r2SCAN+rVV10 with HSE06 band edges predicts that a R-3 TiNb3O6(11-20)/P-3m1 Pr2O3(0001) junction (remark: 4f levels left out) has a valence offset (film less substrate) of 2.35 eV and a conduction offset (film less substrate) of -1.49 eV.
HSE06+SOC gives Al0.5625Ga0.4375As0.4375P0.5625/In0.25Al0.75As0.875P0.125 on a (001) GaAs substrate an electron barrier from the first layer into the second of 0.089 eV, a hole barrier from the first layer into the second of -0.115 eV, a computed first layer's gap of 1.858 eV and a computed second layer's gap of 1.832 eV.
r²SCAN gives SrSi/Si(111), with interfacial Sn an interface energy of 0.35 J/m².
r²SCAN gives a-ZrO2 with a HfY metal gate (remark: a learned potential made the glass; this method failed a lab check: effective work function on HfO₂) an effective work function of 3.639 eV.
r2SCAN+rVV10 predicts that Y(0001) on top of MoN(10−11) (remark: this method failed its lab check) has a work of separation of 3.62 J/m², a work of adhesion (at most twice the metal's surface energy) of 2.42 J/m² and a contact angle of 0 degrees.
r²SCAN gives Sc3In/GaP(001) an interface energy of -1.82 J/m².
r2SCAN+rVV10 gives Pm-3m ScPd3(110) on P213 ZrOS(110) a shortest distance across of 2.36 Å and an interface dipole of -0.01 eV.
r2SCAN+rVV10 gives Im-3m Nb(110) on a R-3m GeSb2Te4(0001) substrate (remark: this method failed a lab check: work of separation) a work of separation of 2.39 J/m².
r²SCAN gives LuSi/InGaP2(001) an interface energy of -1.05 J/m².
r2SCAN+rVV10 predicts that I4/mmm Cs2HgO2(001) on a R-3m CaGa2As2(11-20) substrate has a work of separation of 0.39 J/m², a shortest distance across of 2.09 Å and an interface dipole of -1.79 eV.
r²SCAN predicts that Mo3Sr on amorphous HfO2 (remark: a learned potential made the glass; this method failed a lab check: effective work function on HfO₂) has an effective work function of 3.241 eV.
r2SCAN with hybrid band edges predicts that the 4H-SiC/a-Ge0.9Ta0.1O2.05 interface (remark: a learned potential made the glass; this method failed a lab check: barrier for electrons) has an electron barrier of 0.275 eV.
r2SCAN with HSE06 band edges predicts that a-HfO2 with a crystalline WZrC2 metal gate, with 7 interfacial O atoms per nm² (remark: a learned potential made the glass; doubtful) has a hole barrier of 3.851 eV.
r2SCAN with HSE06 band edges predicts that PtGe2/AlGaN2(0001) (remark: this method failed its lab check) has an electron barrier of 1.89 eV and a hole barrier of 2.29 eV.
r2SCAN+rVV10 with HSE06 band edges gives a P-4m2 AlInP2(100) [zincblende (110)]/I-42d CdGeAs2(100) junction a valence offset (film less substrate) of -0.57 eV and a conduction offset (film less substrate) of 1.16 eV.
r2SCAN+rVV10 predicts that I-4 Ti3Ge(110) on a R-3m CdCN2(01-12) substrate has a shortest distance across of 2.01 Å and an interface dipole of 0.08 eV.